Computed values

compound & space group & system & theory & result \\
\hline
SrRu2O6 & P-31m & +1.6% biaxial strain in the (10-10) plane & DFT-r2SCAN & energy relative to the unstrained structure 2.540 meV atom⁻¹; mean in-plane stress σ$_∥$ (positive = tensile) 1.927 GPa \\
Sr$_2$CdAsSb & Cmc2$_1$, no. 36 & (010)-plane biaxial strain: +0.5% & PET-OMat-S (machine-learned potential) & energy relative to the unstrained structure 0.389 meV atom⁻¹; mean in-plane stress σ$_∥$ (positive = tensile) 0.370 GPa \\
NiAs-type SnCu & P6$_3$/mmc, no. 194 & [0001], [11$\bar{2}$0] shear strain component = +3% & PET-OMAD-S (machine-learned potential) & energy relative to the unstrained structure 2.390 meV atom⁻¹; shear stress τ 1.394 GPa \\
barium zincate & Cmcm, no. 63 & (010)-plane biaxial strain: -1% & DFT-r2SCAN & energy relative to the unstrained structure 1.709 meV atom⁻¹; mean in-plane stress σ$_∥$ (positive = tensile) -1.804 GPa \\